Simulation summary

With PBEsol (partly with r²SCAN force constants) + T-matrix, we obtain for a Zn-on-C substitution in 3C-SiC (+1 charge state with 3 unpaired e⁻) (remark: not checked against measurements; the defect's scattering is probably a little low; a weak resonance can come from the cell's size; leaves out scattering by the defect's spin or reorientation; from a small supercell, whose images affect the defect strongly) a ν_res for phonon scattering of 3.7 THz.

With PBEsol (partly with r²SCAN force constants) + T-matrix, we obtain for Ti on In's site in zinc-blende InAs (F-43m) (charge +1) (remark: not checked against measurements; the defect's scattering is probably a little low; a weak resonance can come from the cell's size; the host's gap nearly or wholly closes in this functional) a ν_res for phonon scattering of 2.2 THz.

Calculations on interstitial F in C (Fd-3m) (neutral, 1 unpaired electron) with r²SCAN + T-matrix (remark: not checked against measurements; leaves out scattering by the defect's spin or reorientation; rough, as an atom is too loosely held to be harmonic) yield a ν_res for phonon scattering of 2.9 THz.

With r²SCAN + T-matrix, we obtain for an In-on-Ga substitution in β-Ga2O3 (octahedral Ga site, neutral charge state) (remark: not checked against measurements) a ν_res for phonon scattering of 3.1 THz.

Calculations on Bi on Al's site in wurtzite AlN (P63mc) (neutral) with PBEsol (partly with r²SCAN force constants) + T-matrix (remark: not checked against measurements) yield a ν_res for phonon scattering of 2.2 THz.

Calculations on Au on Ga's site in wurtzite GaN (P63mc) (charge +1, 3 unpaired electrons) with HSE06 (partly with r²SCAN force constants) + T-matrix (remark: not checked against measurements; the defect's scattering is probably a little low; a weak resonance can come from the cell's size; leaves out scattering by the defect's spin or reorientation; from a small supercell, whose images affect the defect strongly) yield a ν_res for phonon scattering of 2.4 THz.

Calculations on a Sr-on-Al substitution in sapphire (Al2O3) (charge state -1, Sr relaxed off-center) with r²SCAN + T-matrix (remark: not checked against measurements; the defect's scattering is probably a little low; a weak resonance can come from the cell's size) yield a ν_res for phonon scattering of 3.7 THz.

Calculations on Fe at an interstitial site in rutile SnO2 (+3 charge state with 5 unpaired e⁻) with r²SCAN + T-matrix (remark: not checked against measurements; the defect's scattering is probably a little low; a weak resonance can come from the cell's size; leaves out scattering by the defect's spin or reorientation) yield a ν_res for phonon scattering of 1.8 THz.

Calculations on a Sn substitutional in Si (uncharged) with PBEsol (partly with r²SCAN force constants) + T-matrix (remark: not checked against measurements) yield a ν_res for phonon scattering of 2.4 THz.

With HSE06 (partly with r²SCAN force constants) + T-matrix, we obtain for a Cr-on-Si substitution in zinc-blende GeSi (F-43m) (ordered host lattice, charge-neutral defect, N↑ − N↓ = 2) (remark: not checked against measurements; leaves out scattering by the defect's spin or reorientation; from a small supercell, whose images affect the defect strongly; the real, disordered material conducts heat much less well) a ν_res for phonon scattering of 2.0 THz.

With PBEsol (partly with r²SCAN force constants) + T-matrix, we obtain for Ni at an interstitial site in cubic BAs (uncharged) (remark: not checked against measurements) a ν_res for phonon scattering of 2.0 THz.

Calculations on Zn on Al's site in zinc-blende AlAs (F-43m) (charge -1) with r²SCAN + T-matrix (remark: not checked against measurements; the defect's scattering is probably a little low; a weak resonance can come from the cell's size) yield a ν_res for phonon scattering of 2.3 THz.

With r²SCAN + T-matrix, we obtain for an As-on-B substitution in cubic BP (net charge +2 e) (remark: not checked against measurements) a ν_res for phonon scattering of 5.0 THz.

Calculations on Nb on Mg's site in MgO (Fm-3m) (charge +3) with PBEsol (partly with r²SCAN force constants) + T-matrix (remark: not checked against measurements; the defect's scattering is probably a little low; a weak resonance can come from the cell's size) yield a ν_res for phonon scattering of 4.6 THz.

With r²SCAN + T-matrix, we obtain for a Zn-on-B substitution in cubic BN (+1 charge state with 2 unpaired e⁻) (remark: not checked against measurements; the defect's scattering is probably a little low; a weak resonance can come from the cell's size; leaves out scattering by the defect's spin or reorientation; rough, as its spin state depends on the k-points; sensitive to a small gap between the defect's levels) a ν_res for phonon scattering of 6.4 THz.

With PBEsol (partly with r²SCAN force constants) + T-matrix, we obtain for a Si substitutional in Ge (uncharged) (remark: not checked against measurements; the host's gap nearly or wholly closes in this functional) a ν_res for phonon scattering of 3.3 THz.

Calculations on Sc on Si's site in beta-Si3N4 (P63/m) (charge -1) with HSE06 (partly with r²SCAN force constants) + T-matrix (remark: not checked against measurements; the defect's scattering is probably a little low; a weak resonance can come from the cell's size; this method makes the pure crystal's conductivity far too high) yield a ν_res for phonon scattering of 4.8 THz.

Calculations on La on Zn's site in ZnInGaO4 (R3m) (ordered model, charge +1) with HSE06 (partly with r²SCAN force constants) + T-matrix (remark: not checked against measurements; the defect's scattering is probably a little low; a weak resonance can come from the cell's size; the real, disordered material conducts heat much less well) yield a ν_res for phonon scattering of 1.6 THz.